Simulation summary

cubic AuCs [Pm-3m, cubic], -1% biaxial strain in the (001) plane by DFT-HSE06 → calculated minimum vertical band gap 1.455 eV
hexagonal SnSrGe [P-6m2, hexagonal] by DFT-PBE → volume 30.3 Å3/atom